Calculated properties

Formula & System & Method & VBM depth below vacuum [eV] \\
\hline
cubic diamond (C) & (111)-oriented surface, 14.4 Å layer with hydrogen surface passivation & DFT (LDA) & 3.73 \\